* monoclinic Sr-Mg-Zn compound Sr4Mg3Zn2 (C2/m, monoclinic): PET-OMat-S (machine-learned potential) (remark: without LO-TO splitting) highest zone-center phonon 211 cm-1
* tetragonal Ba2CuNi3P8 (barium copper nickel phosphide) (P-4m2, tetragonal): PET-OMat-S (machine-learned potential) transverse speed of sound in a polycrystal 2.755 km/s, elastic Debye temperature 349.5 K
* rhombohedral Y3Ag3SnSe8 (yttrium silver tin selenide) (R-3m, rhombohedral), neutral point defect Y_Ag, 30-atom cell, from the pure elements: DFT (PBEsol) formation energy -4.49 eV
* rhombohedral Ba2AuP (barium gold phosphide) (R3m, rhombohedral), (11-20) surface, 6.8 Å film: BEEF-vdW electron affinity 2.68 eV
* tetragonal NaAlSe2 (sodium aluminum selenide) (I-42d, tetragonal), (110) surface, 11.7 Å film: hybrid DFT (HSE06) surface energy 0.44 J/m2
* orthorhombic Ca-Mg-Al compound Ca6Mg5Al(100) slab (Immm, orthorhombic), 8.2 Å film: DFT (PBEsol) work function 3.19 eV
* rhombohedral Ga13N2 (gallium nitride) (R-3m, rhombohedral): DFT (PBEsol) bulk modulus 71 GPa
* tetragonal potassium tetrafluoroargentate(III) (KAgF4) (I4/mcm, tetragonal), point defect Cd_Ag, 1 in 4: hybrid DFT (HSE06) (remark: doubtful: two programs disagree under PBEsol) mean distance from the doped site to its 4 nearest neighbours 2.008 Å
* monoclinic ordered PtSSe0.5Te0.5 (Cm, monoclinic), neutral point defect S_Pt (next to 3 S, 1 Se and 2 Te), 36-atom cell, from the pure elements: MACE-MPA-0 (machine-learned potential) (remark: doubtful: it includes the strain energy of another functional's geometry) formation energy 2.15 eV
* monoclinic Ta4V2Si5 (tantalum vanadium silicide) (C2/c, monoclinic), point defect Ge_Si (next to 3 Si, 5 Ta and 2 V), 1 in 20: DFT (r2SCAN) lattice constant a 9.272 Å, lattice constant b 16.38 Å, lattice constant c 4.963 Å, mean distance from the doped site to its 10 nearest neighbours 2.672 Å, change in volume per atom 0.339 %
* VNICl3, S substituting for Cl (site 3 of 3) in a sheet, 16.7% S: DFT (PBEsol) (remark: doubtful) net spin moment of the cell 0.090 μB, largest spin moment on one atom 0.019 μB
* Cs2NaVF6 (R-3m), neutral V vacancy (site 2 of 2), 40-atom cell, from the pure elements: DFT (r2SCAN) (remark: doubtful: the run may have ended in a false, metastable or unconverged electronic or spin state) formation energy 10.72 eV
* monoclinic Fe-Co-Pd-Ni compound FeCoPd4Ni5 (Cm, monoclinic): r2SCAN+rVV10 density of states within about 0.4 eV of the Fermi level 0.840 states/eV per atom, spin polarisation near the Fermi level -66.30 %, largest spin moment on one atom 3.276 μB
* tetragonal Ba-Bi compound Ba2Bi (I4/mmm, tetragonal), point defect Sn_Bi, 1 in 10: MACE-MPA-0 (machine-learned potential) substitution energy 0.79 eV
* VHfTaO6 (P42nm): DFT (PBEsol) transverse speed of sound in a polycrystal 3.452 km/s, elastic Debye temperature 510.5 K
* tetragonal CuIn2AsS2(100) slab (I-4m2, tetragonal), 6.1 Å film: DFT (PBEsol) (remark: doubtful) work function 4.52 eV
* Ta3WMo2 (P4/mmm), (110) surface, 6.8 Å film: hybrid DFT (HSE06) work function 4.81 eV
* NbPt6Ni2 (C2/m), (100) surface, 5.5 Å film: hybrid DFT (HSE06) computed band gap 0.00 eV
* VW3CN3 (P3m1), (11-20) surface, 5.7 Å film: DFT (PBEsol) surface energy 2.87 J/m2
* monoclinic Mg-Ni-In compound MgNi6In5(100) slab (C2/m, monoclinic), 19.6 Å film: DFT (PBEsol) computed band gap 0.00 eV
* tetragonal CsRbSe (cesium rubidium selenide) (P4/nmm, tetragonal): DFT (PBEsol) elastic constant C44 5.34 GPa, Poisson's ratio (Hill average) 0.314, longitudinal speed of sound in a polycrystal 2.496 km/s, transverse speed of sound in a polycrystal 1.298 km/s, elastic Debye temperature 122.0 K
* trigonal Sn2Pt3S3Se7 (P3m1, trigonal): rVV10 density of states within about 0.4 eV of the Fermi level 0.186 states/eV per atom
* Ta2Cr2O11 (R-3m): r2SCAN+D3(BJ) (remark: doubtful) electron effective mass 1.12 m_e
* B2 VTc(110) slab, 4.2 Å film: HSE12s density of states within about 0.2 eV of the Fermi level 0.596 states/eV per atom